{"compound": "orthorhombic U2TiS5", "space_group": "Pnma", "method": "r²SCAN", "mean atomic volume [A^3/atom]": 20}
{"compound": "triclinic Cu3BrF4", "space_group": "P-1", "method": "r2SCAN+U", "average Bader charge of Cu [e]": 1.14, "average Bader charge of Br [e]": -0.46, "average Bader charge of F [e]": -0.74}
{"compound": "orthorhombic VFe2B4", "space_group": "Immm", "method": "r²SCAN", "mean atoms-in-molecules (AIM) basin volume for V [Å3]": 7.8, "mean atoms-in-molecules (AIM) basin volume for Fe [Å3]": 9.1, "mean atoms-in-molecules (AIM) basin volume for B [Å3]": 7.5}
{"compound": "La2Zn5Pb", "space_group": "Cmcm", "method": "r²SCAN", "C44 [GPa]": 31.6, "C55 [GPa]": 53.2, "C66 [GPa]": 34.1}
{"compound": "tetragonal MnPt4Cu3", "space_group": "I4/mmm", "method": "r²SCAN", "magnetic moment per atom [μB per atom]": 0.0}
{"compound": "rhombohedral TeS2", "space_group": "R-3m", "method": "r2SCAN+rVV10", "energy separation ΔE to the next valence band [eV]": 1.05}
{"compound": "monoclinic Ag6Au5Ga", "space_group": "C2/m", "method": "r²SCAN", "CIELAB lightness": 92, "CIE 1976 a* coordinate": -4, "colour coordinate b*": 25, "C*ab": 25}
{"compound": "Sr2Sn2Bi", "space_group": "P4/mbm", "method": "r2SCAN+rVV10", "imaginary dielectric function ε2 (interband only) at 0.5 eV": 18, "imaginary dielectric function ε2 (interband only) at 0.75 eV": 17, "imaginary dielectric function ε2 (interband only) at 1 eV": 22, "imaginary dielectric function ε2 (interband only) at 1.25 eV": 29, "imaginary dielectric function ε2 (interband only) at 1.5 eV": 32, "imaginary dielectric function ε2 (interband only) at 2 eV": 20}